{"compound": "single adatom of Ru on Cu(100) with one quarter of its top-layer sites taken by Cr", "method": "RPBE", "remark": "not checked against measurements; functionals disagree on its spin; the added element's arrangement is assumed", "hopping diffusion barrier in the easiest direction [eV]": 0.998, "barrier for exchange with a surface atom [eV]": 0.773}
{"compound": "a single H adatom on Mo(110)", "method": "PBEsol", "remark": "the same calculation in r2SCAN+rVV10 missed its lab check on barriers", "hopping diffusion barrier in the easiest direction [eV]": 0.109, "hopping diffusion barrier in the second easiest direction [eV]": 0.183}